Computed values

Within r2SCAN with semicore states, an In atom (bonded to 6 O at 2.06 to 2.45 Å) in amorphous InGaZnO4 (cooled at 3 K/ps) (defect-free, quenched sample 2) (remark: such values missed their lab check, which had only other elements; a learned potential made the glass) is found to have a quadrupole coupling C_Q of ¹¹⁵In of 243 MHz.
Within rev-vdW-DF2, Ta in place of one Si atom 2.7 Å below the Si-terminated hexagonal MoSi2(10-11) surface is found to have a height of Ta above the clean surface's top atoms of -2.69 Å, a displacement of Ta from the lattice site of 0.09 Å, a distance from Ta to the nearest Mo of 2.63 Å, a distance from Ta to the nearest Si of 2.68 Å, a Bader charge of Ta of 0.82 e and a largest displacement of a host atom of 0.21 Å.
Within r2SCAN+rVV10, the etch step *InCl2 + Cl2(g) → *InCl2-Cl + Cl (on 1 As and 1 In) (Cl2 splitting its Cl-Cl bond; once the site has reacted with 2 Cl2) on adsorbate-free In0.5Ga0.5As(110) (surface area of 1.46 nm² per cell) (remark: not checked against measurements; a barrierless path may exist; a lower path may exist; a surface atom is also pulled from its site; the alloy is an ordered stand-in; the saddle may be that of another motion) is found to have an activation barrier (from an intermediate) of 0.30 eV, a transition-state energy (relative to the separated reactants) of -0.47 eV and an overall barrier (largest rise from any state to a later one) of 0.30 eV.
An ordered monolayer of the thiol C12H23F3S (R-SH → RS* + ½ H2, R = 12,12,12-trifluorododecyl) on (0001) face of bare cobalt (coverage 3.81 molecules nm⁻², 1 per surface cell) was studied in optB88-vdW on rev-vdW-DF2 geometries (remark: not checked against measurements; uncertain by about 0.2 μB), where its change in the ferromagnetic slab's spin moment on coating equals -0.5 μB per molecule.